compound & space group & theory & ΔH$_{f}$ [eV atom⁻¹] & experiment \\
\hline
SrNiHf2O6 & C2/m & r²SCAN+U & -3.1 & - \\
hexagonal LaZnNTe & P6$_{3}$mc & r2SCAN & -1.2 & - \\
orthorhombic YRhP & Pnma & PBE & -1.3 & - \\
monoclinic wolframite-type CuWO4 & P2/c & r2SCAN & -1.8 & CuWO4 (P-1): formation enthalpy = -1.9088 eV/atom (298 K) \\
triclinic Tl$_{3}$B$_{2}$Cl$_{9}$ & P-1 & r²SCAN+rVV10 & -1.2 & - \\
LuPtIn2 & Cmcm & r2SCAN & -0.8 & - \\
NiPdCl4 & P21/m & r²SCAN+U+rVV10 & -0.8 & - \\
triclinic In$_{3}$Hf$_{4}$Ta$_{3}$O$_{20}$ & P-1 & r²SCANh & -3.1 & - \\